DFT results

Crystal	Symmetry	Method	Result
X1-Gd2SiO5	-	r2SCAN	E(lowest non-altermagnetic order) − E(lowest altermagnetic order) -0.1 meV per magnetic atom
santarosaite (CuB2O4)	-	r2SCAN+U+rVV10	E(lowest non-altermagnetic order) − E(lowest altermagnetic order) -0.1 meV per magnetic atom
ReFeSi	Ama2	r2SCAN	E(lowest non-altermagnetic order) − E(lowest altermagnetic order) -9.5 meV per magnetic atom
GdRuO4	Pc	r2SCAN	E(lowest non-altermagnetic order) − E(lowest altermagnetic order) -1.6 meV per magnetic atom
Cu2MoO5	Cmce	r2SCAN+U	E(lowest non-altermagnetic order) − E(lowest altermagnetic order) -3.0 meV per magnetic atom
Ba2Fe2O5	P1	r2SCAN	E(lowest non-altermagnetic order) − E(lowest altermagnetic order) -63.5 meV per magnetic atom
BaCrRuH7	P4_2/mmc	r2SCAN	E(lowest non-altermagnetic order) − E(lowest altermagnetic order) -29.8 meV per magnetic atom
Fe3Ir4Ga	P4_2/mmc	r2SCAN	E(lowest non-altermagnetic order) − E(lowest altermagnetic order) 38.6 meV per magnetic atom; average altermagnetic (AM) splitting of opposite-spin bands 0.065 eV; maximum altermagnetic splitting ΔE_max 0.61 eV; degree of spin polarisation of a current flowing in the best direction 80 %